We ran VASP (PBEsol with hybrid band edges) on a 4H-SiC crystal grown at 1700 °C (anion share 0.8) with Al incorporated at 10^18.5 cm⁻³ and found that its log10 of the p-type carrier density in 1/cm³ is 16.24, its decimal logarithm of the compensation charge density in cm⁻³ is 14.47, its log10 of the solubility limit in cm⁻³ is 19.60 and its dopant chemical potential relative to saturation is -0.771 eV.

When Be-doped AlAs (10^19.83 cm⁻³) grown at 875 °C with an anion share of 0.6 is calculated with VASP (PBEsol with hybrid band edges), the log10 of the p-type carrier density in 1/cm³ is 18.63, the acceptor level above the valence band maximum is 0.0690 eV and the dopant chemical potential relative to saturation is 0.0320 eV.

We ran VASP (PBEsol with hybrid band edges) on 475 °C-annealed GaAs with a GaP content of 35% and zinc doping of 10^19.3 cm⁻³ (growth conditions: 1000 °C, anion share 0.6, 10^−1 bar hydrogen) and found that its log10 of the p-type carrier density in 1/cm³ is 19.27, its acceptor level above the valence band maximum is 0.0303 eV and its dopant chemical potential relative to saturation is -0.410 eV.

We ran HSE (33% exact exchange) defect energies in mass action on sodium-doped SnS with a dopant concentration of 10^18 cm⁻³, annealed at 275 °C after growth at 685 °C, an anion share of 1 and a hydrogen partial pressure of 10^−2.5 bar (remark: hydrogen from H2 or its compound with the anion, whichever gives it the lower chemical potential) and found that its log10 of the p-type carrier density in 1/cm³ is 19.72, its decimal logarithm of the compensation charge density in cm⁻³ is 15.34 and its dopant chemical potential relative to saturation is -0.535 eV.

When zinc-doped GaAs with a dopant concentration of 10^18.45 cm⁻³, annealed at 550 °C after growth at 600 °C, an anion share of 0.6 and a hydrogen partial pressure of 10^−1 bar is calculated with our DFT code (r²SCAN), the log10 of the p-type carrier density in 1/cm³ is 18.45 and the dopant chemical potential relative to saturation is -0.757 eV.

We ran our DFT code (r²SCAN) on Nb-doped WSe2 (10^20 cm⁻³) grown at 1100 °C with an anion share of 0.9 and found that its log10 of the p-type carrier density in 1/cm³ is 20.00, its log10 of the solubility limit in cm⁻³ is 20.80 and its dopant chemical potential relative to saturation is -0.470 eV.

When SiGe grown at 700 °C with 5% Ge and Ga doping of 10^16.1 cm⁻³ is calculated with VASP (PBEsol), the log10 of the p-type carrier density in 1/cm³ is 16.42 and the acceptor level above the valence band maximum is 0.0348 eV.

When Be-doped BAs (10^19.43 cm⁻³) grown at 700 °C with an anion share of 0.25 is calculated with HSE (25% exact exchange, 33% in cubic BN) defect energies in mass action, the log10 of the p-type carrier density in 1/cm³ is 19.43 and the dopant chemical potential relative to saturation is 0.396 eV.